First-principles data

Calculations on Pd2CuAgBr12 (space group C2/m) with r²SCAN+D3(BJ) yield a mean Cu–neighbor distance (4 nearest neighbors) of 2.447 Å and a mean Ag–neighbor distance (4 nearest neighbors) of 2.603 Å.